the reaction Al(N(CH3)2)2(Cp)* → Al(N(CH3)2)(Cp)* + N(CH3)2* on Al/Cu-terminated θ-CuAl2(101) was studied in rev-vdW-DF2, where its Al-N bond length in the transition state (breaking bond) equals 2.93 Å, its modulus of the imaginary harmonic frequency of the transition structure on a rigid slab equals 112 cm-1, its net charge on the adsorbate at the saddle point (Bader partitioning) equals -0.53 e and its ΔZPE‡ (forward) equals -0.03 eV.